Calculated properties

With rev-vdW-DF2, we obtain for the reaction Hf(NH2)CpCl2* → Hf(NH2)CpCl* + Cl* on Hf/N-terminated HfN(100) a Hf-Cl distance in the transition state (breaking bond) of 3.40 Å, a magnitude of the transition state's imaginary frequency (rigid slab) of 59 cm-1, a net Bader charge on the adsorbate in the transition state of -0.97 e and a zero-point correction to the forward barrier of -0.02 eV.